Calculated properties

wurtzite aluminum nitride (space group P6_3mc), O-vacancy pair (O_N–V_N), charge -1, spin 1/2, about Cs symmetry, nucleus: N with 4 Al at 1.86 to 1.91 Å, 3.46 Å from the atom with the most spin, mean of 2 alike / HSE06 hybrid DFT / principal ¹⁴N hyperfine value (smallest in size) 20.8 MHz / principal ¹⁴N hyperfine value (middle in size) 20.9 MHz / principal ¹⁴N hyperfine value (largest in size) 28.1 MHz / core-polarization part of the isotropic ¹⁴N hyperfine coupling -1.97 MHz
wurtzite AlN alloyed with Zn and Si at 8.33% and 8.33% of the cation sites, respectively, (0001) growth plane, 0% biaxial strain, disorder represented by a single quasi-random Al40Zn4Si4N48 supercell / r²SCAN+rVV10 / mean Born effective charge of Al (perpendicular to c) 2.56 e / mean Born effective charge of Al (along c) 2.70 e / mean Born effective charge of Zn (perpendicular to c) 1.74 e / mean Born effective charge of Zn (along c) 1.89 e / mean Born effective charge of Si (perpendicular to c) 3.08 e / mean Born effective charge of Si (along c) 3.33 e
β-silicon nitride (space group P6_3/m), Au replacing Si (Au_Si), charge 0, spin 1/2, about C1 symmetry, nucleus: N with 2 Si at 1.68 to 1.70 Å and 1 Au at 1.95 Å, 3.27 Å from the atom with the most spin / HSE06 hybrid DFT (remark: the ground state is unsure) / net p spin on the atom (in its PAW sphere) 0.047 electrons
amorphous In2O3, In atom (bonded to 6 O at 2.03 to 2.32 Å), defect-free, quenched sample 2 / r²SCAN with semicore states (remark: such values missed their lab check, which had only other elements; a learned potential made the glass) / quadrupole coupling C_Q of ¹¹⁵In -265 MHz
a bilayer of WSSe (S-W-Se from the bottom) on MoSSe (Se-Mo-S from the bottom) in AbA BaB stacking, sites lettered from the bottom, anions in capitals, strained to a common lattice / HSE06-D3(BJ) on r²SCAN+rVV10 geometries (remark: not checked against measurements) / electrostatic potential step (vacuum above minus below) -9.6 mV
BaCu6As2 (space group P4/mmm), geometry optimized at the r²SCAN level / HSE06 hybrid DFT / product ρλ of resistivity and mean free path (constant mean free path, along a) 19.9 ×10⁻¹⁶ Ω m² / product ρλ of resistivity and mean free path (constant mean free path, along c) 25.9 ×10⁻¹⁶ Ω m² / product ρλ of resistivity and mean free path (constant mean free path, from the conductivity's mean over directions) 21.6 ×10⁻¹⁶ Ω m²
reaction Mo((CH3)3CN)2(N(CH3)2)2(NH)* → Mo((CH3)3CN)2(N(CH3)2)(NH)* + N(CH3)2* on Mo/N-terminated β-Mo2N(001) / r²SCAN+rVV10//rev-vdW-DF2 (remark: this method puts whole depositions too far uphill; the program warned about an electronic state) / reaction energy (each species adsorbed separately) -1.60 eV
loss of one Cl atom from adsorbed RhCl(PF3)2 to the Rh(111) surface, leaving Rh(PF3)2* and Cl*, at a NH precoverage of 3.8 per nm², 1.57 nm² of surface per periodic cell / rev-vdW-DF2 / Rh-Cl distance in the transition state (breaking bond) 3.50 Å / magnitude of the transition state's imaginary frequency (rigid slab) 58 cm-1 / net Bader charge on the adsorbate in the transition state -0.62 e / zero-point correction to the forward barrier -0.01 eV
SiN(C(CH3)(NCH3))(CH3)* on Ni(111) / r²SCAN+rVV10//rev-vdW-DF2 (remark: the same calculation in rev-vdW-DF2 missed its lab check) / formation energy (against CH4(g), NH3(g), SiH4(g) and H2(g)) 2.79 eV
tetragonal P42/nmc phase of HfO2 with 6.25% Ce on cation sites, the dopants filling neighbouring cation planes one after another, planes normal to the polar phase's b axis, supercell of Hf30Ce2O64, σ_ij = 0 for all components / r²SCAN+rVV10 (remark: not checked against measurements) / Hill bulk modulus 204 GPa / Hill shear modulus 69 GPa
gaseous PCl2(SH), name: dichloro(sulfanyl)phosphine / binary-encounter-Bethe (BEB) theory on Hartree-Fock orbitals with an ωB97M-V threshold (remark: not checked against measurements) / peak total electron-impact ionization cross section 13.0 Å² / electron energy at the peak of the ionization cross section 67 eV
Si(nPr)Cl3 adsorbed on amorphous Al2O3 with 7.2 OH per nm², coverage 0.90 per nm², reacted: split into SiC3H7Cl2 (on O) and Cl (unbound), 1 Si-Cl bond opened / HSE06-D3//r²SCAN+rVV10 (remark: not checked against measurements; one small patch, and a learned potential made the glass; the surface is metastable, as it has a lower form; other products may be lower) / reactive adsorption energy from the gas (negative if exothermic) -1.54 eV
aqueous reaction HF + H15FSi10 (SMILES F[SiH]1[SiH]2[SiH2][SiH]3[SiH2][SiH]([SiH2]2)[SiH2][SiH]1[SiH2]3) → H16F2Si10 (SMILES F[SiH](F)[SiH]1[SiH2][SiH]2[SiH2][SiH2][SiH2][SiH]([SiH2]2)[SiH2]1), 1 M undissociated species in pure water, implicit solvent only / ωB97M-V/SMD//B3LYP-D4 (remark: checked against only a few measurements; the continuum hydrates HF too weakly) / Gibbs energy of reaction at 25 °C -91.9 kJ/mol / electronic energy of reaction -123.2 kJ/mol
an isolated pair of neutral Mo and Ir atoms, lowest electronic state found, head-on collision, by centre-of-mass energy / scalar-relativistic r²SCAN (remark: not checked against measurements; lacks spin-orbit coupling, which matters here) / distance of closest approach (at 1 eV) 1.708 Å / distance of closest approach (at 3 eV) 1.659 Å / distance of closest approach (at 10 eV) 1.546 Å / distance of closest approach (at 30 eV) 1.386 Å / distance of closest approach (at 100 eV) 1.168 Å
monoclinic zirconium dioxide (space group P2_1/c), Si-O pair (Si_Zr–O_i), ground-state configuration in each charge state / DD-r²SCAN (remark: the supercell may bias an open shell's anisotropy; not checked against measurements) / slope of the formation energy with tensile biaxial strain in the (001) plane (charge +1, Fermi level at the valence band top) 158 meV/% / slope of the formation energy with tensile strain under uniaxial stress along [100] (charge +1, Fermi level at the valence band top) 68 meV/%
Si (silicon) (space group Fd-3m), brittle cleavage on a (111) plane containing an interstitial hydrogen layer, H areal density 1.95 nm⁻², i.e. 1 per 4 in-plane primitive cells, uncharged cell, interlayer spacing 2.36 Å at the cut / r²SCAN+rVV10 on r²SCAN geometries (remark: not checked against measurements; may be of another magnetic state; may depend on the slab's thickness; less certain, as the guest may lift the face's reconstruction) / change in the relaxed work of separation per H atom (its segregation energy from the crystal to the new surface, negative if it embrittles) -2.45 eV / relative change in the relaxed work of separation (from the pure crystal's) -23.2 % / relaxed work of separation (both faces together) 2.53 J/m²
intermediate of the gas-phase ligand exchange InCp + AlCl3 → InCl + AlCpCl2, singlet, both breaking and forming bonds present / PBE0-D3(BJ)//ωB97X-D3(BJ) (remark: not checked against measurements) / enthalpy at 298 K relative to the separated reactants -95.0 kJ/mol
4H-SiC (space group P63mc), vacancy of Si next to interstitial H, 4H polytype, charge -2, spin 1/2, on the quasi-cubic site of Si, about C1 symmetry, nucleus: Si with 4 C at 1.83 to 1.90 Å, 1.83 Å from the atom with the most spin, the lower in isotropic coupling's size of 2 such / r²SCAN on HSE06 geometries / net spin on the atom (in its Voronoi cell) 0.005 electrons
gaseous ClNO2⁻, doublet, much stretched, anion of: nitryl chloride / ωB97X-D3(BJ) / harmonic wavenumber (mode 1 of 6 in ascending order) 121 cm-1 / harmonic wavenumber (mode 2 of 6 in ascending order) 150 cm-1 / harmonic wavenumber (mode 3 of 6 in ascending order) 178 cm-1 / harmonic wavenumber (mode 4 of 6 in ascending order) 749 cm-1 / harmonic wavenumber (mode 5 of 6 in ascending order) 1357 cm-1 / harmonic wavenumber (mode 6 of 6 in ascending order) 1660 cm-1
reaction Mo(PhMe)2(g) + 22 (CH3)2NNH2(g) → Mo(s) + 22 HN(CH3)2(g) + 14 HCN(g) + 8 NH3(g) / ωB97M-V with measured sublimation enthalpies (remark: this method missed its lab check) / reaction enthalpy at 298 K -8.68 eV
cyclo[CCH2CH2CCHCH2CH2CH]* + * → cyclo[CCCH2CH2CCHCH2CH2]* + H* over Ir(211) / optB88-vdW//rev-vdW-DF2 (remark: not checked against measurements) / reaction energy (each species adsorbed separately) -0.81 eV
the aqueous cleavage of the Si-N bond of Si(NH2)2F-NHSiH3 (a cluster model of silicon nitride) by H3PO4, 4 further explicit waters, etchant at 1 mol/L, associative path / PBE0-D3(BJ)/SMD//B3LYP-D4 (remark: this method missed its lab check) / Gibbs energy of the reactant complex relative to the separated reactants (25 °C) -1.3 kJ/mol / Gibbs energy of the first transition state relative to the separated reactants (Si-O forms, 25 °C) 5.1 kJ/mol / Gibbs energy of the first intermediate relative to the separated reactants (adduct, 25 °C) -37.3 kJ/mol / Gibbs energy of the second transition state relative to the separated reactants (2 H transfers, 25 °C) -19.2 kJ/mol / Gibbs energy of the second intermediate relative to the separated reactants (adduct, 25 °C) -62.1 kJ/mol / Gibbs energy of the third transition state relative to the separated reactants (Si-O forms, 25 °C) -35.1 kJ/mol
otherwise chlorine-covered germanium (001)-(2×1) surface, reaction SiH4(g) → SiH3* + H* (dissociative adsorption) at the two atoms of one dimer (bare Ge and bare Ge), cell cross-section 2.56 nm² parallel to the surface / transition-state theory on r²SCAN+rVV10 (remark: this method missed its lab check on barriers) / log10 of the rate of crossing the barrier in s⁻¹ (from the gas at 1 Torr, per free site, 300 °C) 2.9 / log10 of the rate of crossing the barrier in s⁻¹ (from the gas at 1 Torr, per free site, 400 °C) 3.0 / log10 of the rate of crossing the barrier in s⁻¹ (from the gas at 1 Torr, per free site, 500 °C) 3.1
amorphous SiO2 with 4.1 OH/nm², band of the bend of OH bonded to Si (mixed with the Si-O stretch of OH bonded to Si; motion of the slab's own bonds; the higher in wavenumber of 2 such; one mode per cell) at the reacting site before the step O-H* + SiHCl3 → O-SiHCl2* + HCl, cell covering 1.5 square nanometres / rev-vdW-DF2 (remark: not checked against measurements; one small patch, and a learned potential made the glass; less sure, as it couples to atoms that were held) / infrared intensity (per cell, field normal to the surface) 87 km/mol
Sc-for-Ga and O-for-N co-substitution pair at the (10-10) 180° domain wall of wurtzite-structure GaN, inversion domain boundary of zigzag IDB* type, charge state +1, defect occupying (0.333, 0.667, 0) and (0.333, 0.667, -0.5) in paraelectric-cell coordinates, wall area per defect 99 Å², wall advancing as a flat plane / PBEsol on r²SCAN+rVV10 geometries (remark: not checked against measurements) / barrier for the same area of wall without the defect 3.305 eV
low-density a-InGaZnO4 (ρ = 4.75 g/cm³), O atom (bonded to 2 In and 2 Zn; 2.88 Å from the defect) at an O vacancy holding two H (charge 0; as two H on metals; the missing O was bonded to 1 In and 3 Zn; nearest metals Zn at 1.9 Å, In at 2.0 Å, Zn at 2.1 Å, Zn at 2.9 Å and Zn at 3.1 Å) / LAK on r²SCAN geometries (remark: such values missed their lab check; a learned potential made the glass) / quadrupole coupling C_Q of ¹⁷O -2.89 MHz
single Cu adatom on Cu(100) with a 3:1 Cu:Pd mixed surface layer / transition-state theory on RPBE with r²SCAN+rVV10's prefactor (remark: not checked against measurements; the added element's arrangement is assumed) / rate per path of hopping in the easiest direction (25 °C) 9100 s⁻¹ / rate per path of hopping in the easiest direction (100 °C) 490000 s⁻¹ / rate per path of hopping in the easiest direction (250 °C) 4.6e+07 s⁻¹ / rate per path of hopping in the easiest direction (400 °C) 5.7e+08 s⁻¹
NiAl (nickel monoaluminide) (space group Pm-3m), Mn replacing Ni (Mn_Ni) / optB86b-vdW on r²SCAN geometries (remark: not checked against measurements) / solution energy (against bulk Mn and bulk Ni) 1.25 eV
stack of amorphous SiO2 on amorphous InGaZnO4 (model 2), interface #1 / HSE06 hybrid DFT (remark: one small model of the interface; this method missed its lab check) / valence band offset (VBM of amorphous InGaZnO4 less that of amorphous SiO2) 1.47 eV / conduction band offset (CBM of amorphous SiO2 less that of amorphous InGaZnO4) 3.38 eV
gaseous Ru(iPrCp)⁻, triplet, anion of: (isopropylcyclopentadienyl)ruthenium / ωB97M-V//ωB97X-D3(BJ) (remark: a ground state's spin is unsure) / electronic energy of the quintet relative to the triplet -0.07 eV
amorphous 2:1:3 indium-gallium-zinc oxide, O atom (bonded to 3 In and 1 Zn; 2.70 Å from the defect) at interstitial H (charge -1; as H on metal; nearest metals Zn at 1.6 Å, Zn at 1.9 Å, Zn at 2.1 Å, Zn at 2.3 Å and Zn at 3.0 Å) / r2SCAN meta-GGA (remark: not checked against measurements; a learned potential made the glass; usually not the lowest form at this charge; without the cell's charged background, about 0.2 eV higher per unit of positive charge; with the core hole its sign may differ) / initial-state O 1s binding-energy shift (relative to its element's mean in the defect-free film) -0.39 eV / initial-state O 1s binding-energy shift (relative to the same atom without the defect) -0.19 eV
a 5-atom Cu cluster on bare TiN(100), lowest form found, unreacted with the surface / RPBE (remark: the same calculation in r2SCAN+rVV10 missed its lab check) / binding energy per atom against isolated adatoms (positive if bound) 0.77 eV / energy to detach one atom as an isolated adatom 1.24 eV / energy per atom relative to the bulk metal 0.97 eV / binding energy per atom against free atoms (positive if bound) 2.06 eV / energy to split into adsorbed clusters of 3 and 2 atoms 1.56 eV